Computed values

1. BaSn4 (Cmcm): r²SCAN unscreened plasma energy of free electrons 4.98 eV, least unscreened plasma energy over polarisations 4.57 eV, lowest plasmon 11.99 eV, plasmonic quality −ε1/ε2 at 633 nm 0.94, sunlight absorbed by an opaque piece 26 %, daylight through a 10 nm film 22 %
2. MgZr5Sb3 (P63/mcm, No. 193): r²SCAN unscreened plasma energy of free electrons 2.76 eV, least unscreened plasma energy over polarisations 2.44 eV, lowest plasmon 17.04 eV, plasmonic quality −ε1/ε2 at 633 nm 0.11, sunlight absorbed by an opaque piece 45 %, daylight through a 10 nm film 29 %
3. Sc3PdS (Cmcm): r²SCAN unscreened plasma energy of free electrons 2.42 eV, least unscreened plasma energy over polarisations 1.54 eV, lowest plasmon 12.56 eV, plasmonic quality −ε1/ε2 at 633 nm 0.30, sunlight absorbed by an opaque piece 49 %, daylight through a 10 nm film 47 %
4. Cu2Au8Zn (C2/m): r²SCAN unscreened plasma energy of free electrons 7.84 eV, least unscreened plasma energy over polarisations 7.64 eV, plasmonic quality −ε1/ε2 at 633 nm 2.0, sunlight absorbed by an opaque piece 21 %, daylight through a 10 nm film 47 %, width of hyperbolic range 0.00 eV
5. TaCoRu2 (P4/mmm, No. 123): r²SCAN unscreened plasma energy of free electrons 5.35 eV, lowest plasmon 10.67 eV, sunlight absorbed by an opaque piece 35 %, daylight through a 10 nm film 13 %, mean interband ε2 from 800 to 2500 nm 52
6. Mn3GeC (I4/mcm, No. 140): r²SCAN unscreened plasma energy of free electrons 2.05 eV, least unscreened plasma energy over polarisations 1.90 eV, lowest plasmon 19.53 eV, sunlight absorbed by an opaque piece 45 %, daylight through a 10 nm film 24 %, width of hyperbolic range 0.00 eV
7. Ni3Pd2Se8 (C2/m, No. 12): r²SCAN unscreened plasma energy of free electrons 2.65 eV, least unscreened plasma energy over polarisations 2.20 eV, lowest plasmon 19.92 eV, plasmonic quality −ε1/ε2 at 633 nm 0.19, sunlight absorbed by an opaque piece 40 %, daylight through a 10 nm film 24 %
8. Sc3Hf4NbN8 (R-3m, No. 166): r²SCAN unscreened plasma energy of free electrons 5.40 eV, least unscreened plasma energy over polarisations 5.30 eV, lowest plasmon 2.81 eV, width of clear window above plasmon 0.00 eV, plasmonic quality −ε1/ε2 at 633 nm 3.4, sunlight absorbed by an opaque piece 27 %
9. MgTi2Ta (P4/mmm, No. 123): r²SCAN unscreened plasma energy of free electrons 3.08 eV, least unscreened plasma energy over polarisations 2.84 eV, lowest plasmon 14.21 eV, plasmonic quality −ε1/ε2 at 633 nm 0.16, sunlight absorbed by an opaque piece 42 %, daylight through a 10 nm film 25 %
10. MgCu6Si2 (P4/mmm, No. 123): r²SCAN unscreened plasma energy of free electrons 6.38 eV, least unscreened plasma energy over polarisations 5.24 eV, lowest plasmon 15.44 eV, plasmonic quality −ε1/ε2 at 633 nm 0.78, sunlight absorbed by an opaque piece 33 %, daylight through a 10 nm film 32 %
11. Zr8Co2Pt (C2/m, No. 12): r²SCAN unscreened plasma energy of free electrons 2.25 eV, least unscreened plasma energy over polarisations 2.07 eV, lowest plasmon 15.71 eV, sunlight absorbed by an opaque piece 41 %, daylight through a 10 nm film 20 %, width of hyperbolic range 0.00 eV
12. Zr2Ni2P3 (C2/m, No. 12): r²SCAN unscreened plasma energy of free electrons 2.60 eV, least unscreened plasma energy over polarisations 2.54 eV, lowest plasmon 19.63 eV, sunlight absorbed by an opaque piece 47 %, daylight through a 10 nm film 27 %, width of hyperbolic range 0.00 eV
13. Sr2MgPt3Sn4 (P-4m2, No. 115): r²SCAN unscreened plasma energy of free electrons 4.79 eV, least unscreened plasma energy over polarisations 4.13 eV, lowest plasmon 12.43 eV, plasmonic quality −ε1/ε2 at 633 nm 0.56, sunlight absorbed by an opaque piece 40 %, daylight through a 10 nm film 43 %
14. TiRuIrPt (Pmmm, No. 47): r²SCAN unscreened plasma energy of free electrons 5.84 eV, least unscreened plasma energy over polarisations 5.03 eV, lowest plasmon 12.28 eV, sunlight absorbed by an opaque piece 36 %, daylight through a 10 nm film 8 %, width of hyperbolic range 0.00 eV
15. ScRuCuZn (Pmmm, No. 47): r²SCAN unscreened plasma energy of free electrons 3.56 eV, least unscreened plasma energy over polarisations 3.07 eV, lowest plasmon 13.94 eV, plasmonic quality −ε1/ε2 at 633 nm 0.05, sunlight absorbed by an opaque piece 40 %, daylight through a 10 nm film 19 %
16. MgNi7As2 (I4/mmm, No. 139): r²SCAN unscreened plasma energy of free electrons 3.68 eV, least unscreened plasma energy over polarisations 3.59 eV, lowest plasmon 18.24 eV, plasmonic quality −ε1/ε2 at 633 nm 0.38, sunlight absorbed by an opaque piece 37 %, daylight through a 10 nm film 25 %